Calculated properties

formula; case; functional; remark; result
bare θ-TaN(0001), ending in Ta; "surface Ta atom (bonded to 3 N, and to F and Mo of the adsorbate; 0.1 Å above the adsorbate-free surface's top heavy atom) beside reacted MoF6 (split into F4Mo (on Ta) and 2 × F (on Ta)), coverage 1.12 per nm²"; r²SCAN ΔSCF on r²SCAN+rVV10 geometries; "its lab check passed, but had no case like this; the surface is metastable, as it has a lower form; other products may be lower"; "Ta 4f7/2 binding energy shift relative to the substrate peak -0.58 eV; Ta 4f7/2 core-level shift excluding final-state screening, relative to the same line of the substrate -0.25 eV; core-hole screening contribution to the Ta 4f7/2 BE shift relative to the substrate signal -0.33 eV"
amorphous Al2O3 with 7.2 OH per nm²; Ta atom (bonded to 5 N, and to O of the surface) of intact adsorbed Ta(NMe2)5, coverage 0.45 per nm²; HSE06 ΔSCF on r²SCAN+rVV10 geometries; "not checked against measurements; one small patch, and a learned potential made the glass; the surface is metastable, as it has a lower form; partly dissociated, with a bond stretched by over 18%; at best metastable, as a reacted form is lower; a bond of the surface opens; less sure for a transition metal in a compound"; Ta 4f7/2 core-level shift vs. Ta bonded to 5 N in gas-phase pentakis(dimethylamido)tantalum 0.09 eV
bare Cu(111); "Ta atom (in C8H24N4Ta; bonded to 4 N, and to Cu of the surface) of the adsorbed product of the step Ta(NMe2)5 → Ta(NMe2)4* + NMe2*, coverage 1.14 per nm²"; r²SCAN ΔSCF on r²SCAN+rVV10 geometries; "not checked against measurements; the product may have lower forms; less sure for a transition metal in a compound"; "core-level Ta 4f7/2 binding-energy shift (relative to Ta bonded to 5 N in gaseous Ta(NMe2)5, after adding the adsorbate-free surface's work function) 0.48 eV; initial-state part of the Ta 4f7/2 shift (relative to Ta bonded to 5 N in gaseous Ta(NMe2)5, after adding the adsorbate-free surface's work function) 2.72 eV; final-state (screening) part of the Ta 4f7/2 shift (relative to Ta bonded to 5 N in gaseous Ta(NMe2)5, after adding the adsorbate-free surface's work function) -2.24 eV"
hydroxylated monoclinic ZrO2(001) surface (7.5 bridging OH/nm²); "Ta atom (in C12H29N3Ta; bonded to 3 N, and to 3 O of the surface) of the adsorbed product of the step O-H* + Ta(NtBu)(NEt2)3 → O-Ta(NtBu)(NEt2)2* + HNEt2, coverage 0.93 × 10¹⁴ cm⁻²"; HSE06 ΔSCF on r²SCAN+rVV10 geometries; "not checked against measurements; the product may have lower forms; less sure for a transition metal in a compound"; core-level Ta 4f7/2 binding-energy shift (relative to Ta bonded to 4 N in gaseous Ta(NtBu)(NEt2)3) 0.35 eV